First-principles data

Compound & Space group & Case & Method & Electron effective mass m* [m_e] \\
\hline
tetragonal N$_{2}$OScTa & No. 99 & at a pressure of 10 GPa & HLE17 & 0.33 \\